Simulation summary

amorphous In-Ga-Zn-O (In:Ga:Zn = 4:1:1), O atom (bonded to 3 In and 1 Zn; 3.45 Å from the defect) at two interstitial H from a split H2 (charge 0; as one H on metal and a hydroxyl; the metals nearest to either H are In at 1.8 Å, In at 2.6 Å, In at 2.6 Å, In at 2.6 Å and In at 2.7 Å); LAK on r2SCAN geometries (remark: such values missed their lab check; a learned potential made the glass); quadrupole coupling C_Q of ¹⁷O -3.34 MHz
amorphous In-Zn oxide (In:Zn = 1:5), O atom (bonded to 4 Zn; 2.65 Å from the defect) at interstitial H (charge -1; as a hydroxyl; nearest metals Zn at 2.4 Å, Zn at 2.4 Å, Zn at 2.6 Å, Zn at 2.8 Å and In at 2.9 Å); HSE06 on r2SCAN geometries (remark: such values missed their lab check; a learned potential made the glass; it may ionize in a larger cell; metals trap two of the electrons, and in HSE06 such forms are almost never as stable as charge +1); quadrupole coupling C_Q of ¹⁷O -3.35 MHz
amorphous InGaO_x (In/Ga = 1/1), O atom (bonded to 2 In and 1 Ga; to 1 In and 2 Ga without the defect; 1.81 Å from the defect) at an O vacancy with one H 3.7 Å away (charge -1; as H on metal; the missing O was bonded to 1 In and 2 Ga; the metals nearest to the vacant site are In at 1.5 Å, In at 2.0 Å, In at 2.4 Å, In at 3.3 Å and Ga at 3.3 Å); LAK on r2SCAN geometries (remark: such values missed their lab check; a learned potential made the glass; it may ionize in a larger cell; metals trap two of the electrons, and in HSE06 such forms are almost never as stable as charge +1); quadrupole coupling C_Q of ¹⁷O 4.90 MHz
amorphous GaZnO_x (Ga/Zn = 1/2), O atom (bonded to 1 Ga and 2 Zn at 1.81 to 1.91 Å), pristine structure from quench run 5; r2SCAN with semicore states (remark: such values missed their lab check; a learned potential made the glass); quadrupole coupling C_Q of ¹⁷O 4.63 MHz
amorphous In-Ga-Zn-O (In:Ga:Zn = 2:1:3), O atom (bonded to 2 In, 1 Ga and 1 Zn; 3.82 Å from the defect) at interstitial H (charge +1; as a hydroxyl; nearest metals Zn at 2.4 Å, In at 2.7 Å, In at 2.7 Å, Zn at 2.9 Å and Zn at 3.0 Å); LAK on r2SCAN geometries (remark: such values missed their lab check; a learned potential made the glass; the sign means little, as η is near 1); quadrupole coupling C_Q of ¹⁷O 1.94 MHz
amorphous In-Ga-Zn-O (In:Ga:Zn = 5:1:3), O atom (bonded to 2 In and 1 Ga at 1.85 to 2.20 Å), pristine structure from quench run 5; LAK on r2SCAN geometries (remark: such values missed their lab check; a learned potential made the glass); quadrupole coupling C_Q of ¹⁷O 4.04 MHz
amorphous InZnO_x (In/Zn = 5/1), O atom (bonded to 4 In; 3.57 Å from the defect) at interstitial H (charge -1; as a hydroxyl; nearest metals In at 2.4 Å, Zn at 2.5 Å, In at 2.7 Å, In at 2.9 Å and In at 2.9 Å); LAK on r2SCAN geometries (remark: such values missed their lab check; a learned potential made the glass; it may ionize in a larger cell; metals trap two of the electrons, and in HSE06 such forms are almost never as stable as charge +1); quadrupole coupling C_Q of ¹⁷O -2.03 MHz
amorphous GaZnO_x (Ga/Zn = 1/1), O atom (bonded to 2 Ga and 1 Zn at 1.88 to 1.92 Å), pristine structure from quench run 6; r2SCAN with semicore states (remark: such values missed their lab check; a learned potential made the glass); quadrupole coupling C_Q of ¹⁷O 3.67 MHz
a-InGaZnO4 obtained at a quenching rate of 3 K ps⁻¹, O atom (bonded to 1 In, 1 Ga and 1 Zn; 3.92 Å from the defect) at interstitial H (charge +1; as a hydroxyl; nearest metals Ga at 2.5 Å, In at 2.7 Å, Ga at 2.9 Å, In at 3.1 Å and Zn at 3.1 Å); HSE06 on r2SCAN geometries (remark: such values missed their lab check; a learned potential made the glass); quadrupole coupling C_Q of ¹⁷O 5.12 MHz
amorphous In-Ga-Zn-O (In:Ga:Zn = 2:3:1), O atom (bonded to 1 In and 2 Ga; 3.63 Å from the defect) at interstitial H (charge +1; as a hydroxyl; nearest metals Ga at 2.4 Å, Ga at 2.5 Å, Ga at 3.2 Å, Ga at 3.2 Å and In at 3.5 Å); r²SCAN (remark: such values missed their lab check; a learned potential made the glass; includes a lasting rearrangement of the glass); quadrupole coupling C_Q of ¹⁷O 5.29 MHz; field-gradient asymmetry η 0.58
amorphous In-Ga-Zn-O (In:Ga:Zn = 1:4:1), O atom (bonded to 2 In, 1 Ga and 1 Zn; 3.03 Å from the defect) at an O vacancy (charge 0; the missing O was bonded to 3 Ga; nearest metals Ga at 1.2 Å, Ga at 1.7 Å, Ga at 3.0 Å, Zn at 3.1 Å and Ga at 3.5 Å); HSE06 on r2SCAN geometries (remark: such values missed their lab check; a learned potential made the glass); quadrupole coupling C_Q of ¹⁷O 2.76 MHz
amorphous Ga-Zn oxide (Ga:Zn = 1:5), O atom (bonded to 4 Zn; 2.66 Å from the defect) at an O vacancy (charge +2; the missing O was bonded to 4 Zn; nearest metals Zn at 2.1 Å, Zn at 2.4 Å, Zn at 2.6 Å, Zn at 3.0 Å and Ga at 3.2 Å); r²SCAN (remark: such values missed their lab check; a learned potential made the glass; includes a lasting rearrangement of the glass); quadrupole coupling C_Q of ¹⁷O -1.31 MHz; field-gradient asymmetry η 0.28
amorphous InGaO_x (In/Ga = 1/2), O atom (bonded to 3 In and 1 Ga; 3.74 Å from the defect) at an O vacancy (charge +2; the missing O was bonded to 2 In and 1 Ga; nearest metals Ga at 2.2 Å, In at 2.5 Å, Ga at 2.5 Å, In at 2.9 Å and In at 3.5 Å); r²SCAN (remark: such values missed their lab check; a learned potential made the glass; the sign means little, as η is near 1); quadrupole coupling C_Q of ¹⁷O -2.26 MHz; field-gradient asymmetry η 0.94
amorphous GaZnO_x (Ga/Zn = 5/1), O atom (bonded to 2 Ga and 1 Zn; 3.85 Å from the defect) at an O vacancy with one H 2.1 Å away (charge -1; as H on metal; the missing O was bonded to 3 Ga; the metals nearest to the vacant site are Ga at 1.5 Å, Ga at 1.6 Å, Ga at 2.1 Å, Ga at 3.2 Å and Zn at 3.3 Å); LAK on r2SCAN geometries (remark: such values missed their lab check; a learned potential made the glass; metals trap two of the electrons); quadrupole coupling C_Q of ¹⁷O -5.22 MHz
amorphous In-Ga-Zn-O (In:Ga:Zn = 1:3:2), O atom (bonded to 2 In and 1 Ga; 3.19 Å from the defect) at an O vacancy with one H 2.1 Å away (charge -1; as H on metal; the missing O was bonded to 1 In, 1 Ga and 1 Zn; the metals nearest to the vacant site are Zn at 1.5 Å, Ga at 1.6 Å, In at 2.4 Å, Ga at 3.1 Å and Zn at 3.3 Å); r²SCAN (remark: such values missed their lab check; a learned potential made the glass; the structure isn't a minimum in HSE06; metals trap two of the electrons, and in HSE06 such forms are almost never as stable as charge +1); quadrupole coupling C_Q of ¹⁷O 5.02 MHz; field-gradient asymmetry η 0.57
amorphous In-Zn oxide (In:Zn = 1:2), O atom (bonded to 1 In and 3 Zn; 3.24 Å from the defect) at an O vacancy holding one H (charge +1; as H on metal; the missing O was bonded to 4 Zn; nearest metals Zn at 1.9 Å, Zn at 1.9 Å, Zn at 2.4 Å, Zn at 3.1 Å and Zn at 3.2 Å); r²SCAN (remark: such values missed their lab check; a learned potential made the glass); quadrupole coupling C_Q of ¹⁷O 3.26 MHz; field-gradient asymmetry η 0.85
glassy In2O3, O atom (bonded to 4 In; 3.72 Å from the defect) at interstitial H (charge -1; as a hydroxyl; nearest metals In at 2.7 Å, In at 2.8 Å, In at 2.9 Å, In at 3.2 Å and In at 3.7 Å); LAK on r2SCAN geometries (remark: such values missed their lab check; a learned potential made the glass; metals trap two of the electrons, and in HSE06 such forms are almost never as stable as charge +1); quadrupole coupling C_Q of ¹⁷O 1.86 MHz
amorphous InGaO_x (In/Ga = 2/1), O atom (bonded to 1 In and 2 Ga; 3.48 Å from the defect) at an O vacancy holding one H (charge -1; as H on metal; the missing O was bonded to 2 In and 1 Ga; nearest metals Ga at 1.6 Å, In at 1.9 Å, In at 2.4 Å, In at 3.1 Å and Ga at 3.1 Å); r²SCAN (remark: such values missed their lab check; a learned potential made the glass; metals trap two of the electrons, and in HSE06 such forms are almost never as stable as charge +1); quadrupole coupling C_Q of ¹⁷O 5.26 MHz; field-gradient asymmetry η 0.51
glassy Ga2O3, O atom (bonded to 3 Ga; 2.82 Å from the defect) at an O vacancy with one H 3.0 Å away (charge -1; as H on metal; the missing O was bonded to 3 Ga; the metals nearest to the vacant site are Ga at 1.5 Å, Ga at 1.8 Å, Ga at 2.3 Å, Ga at 3.2 Å and Ga at 3.5 Å); r²SCAN (remark: such values missed their lab check; a learned potential made the glass; metals trap two of the electrons); quadrupole coupling C_Q of ¹⁷O 5.81 MHz; field-gradient asymmetry η 0.45
amorphous In-Ga-Zn oxide (In:Ga:Zn = 3:2:1), O atom (bonded to 3 In and 1 Zn; 3.43 Å from the defect) at interstitial H (charge -1; as a hydroxyl; nearest metals Ga at 2.3 Å, In at 2.5 Å, Ga at 2.5 Å, In at 2.6 Å and In at 2.9 Å); LAK on r2SCAN geometries (remark: such values missed their lab check; a learned potential made the glass; metals trap two of the electrons, and in HSE06 such forms are almost never as stable as charge +1; includes a lasting rearrangement of the glass); quadrupole coupling C_Q of ¹⁷O 2.67 MHz
amorphous In-Ga-Zn-O (In:Ga:Zn = 1:3:6), O atom (bonded to 2 Ga and 1 Zn; 3.78 Å from the defect) at an O vacancy (charge +2; the missing O was bonded to 1 In and 3 Zn; nearest metals Zn at 2.0 Å, Zn at 2.0 Å, In at 2.4 Å, Zn at 2.5 Å and Zn at 2.9 Å); HSE06 on r2SCAN geometries (remark: such values missed their lab check; a learned potential made the glass); quadrupole coupling C_Q of ¹⁷O 4.98 MHz
amorphous InGaO_x (In/Ga = 3/1), O atom (bonded to 4 In; 3.78 Å from the defect) at an O vacancy (charge 0; the missing O was bonded to 3 In; nearest metals In at 1.6 Å, In at 1.8 Å, In at 2.3 Å, Ga at 3.6 Å and In at 3.8 Å); HSE06 on r2SCAN geometries (remark: such values missed their lab check; a learned potential made the glass); quadrupole coupling C_Q of ¹⁷O 2.50 MHz
amorphous InGaO_x (In/Ga = 1/5), O atom (bonded to 3 Ga at 1.85 to 1.99 Å), pristine structure from quench run 7; r2SCAN with semicore states (remark: such values missed their lab check; a learned potential made the glass); quadrupole coupling C_Q of ¹⁷O 6.53 MHz
amorphous InZnO_x (In/Zn = 2/1), O atom (bonded to 3 In and 1 Zn; 2.80 Å from the defect) at interstitial H (charge +1; as a hydroxyl; nearest metals Zn at 2.4 Å, Zn at 2.5 Å, Zn at 2.5 Å, In at 2.8 Å and Zn at 2.9 Å); HSE06 on r2SCAN geometries (remark: such values missed their lab check; a learned potential made the glass; the sign means little, as η is near 1); quadrupole coupling C_Q of ¹⁷O -2.86 MHz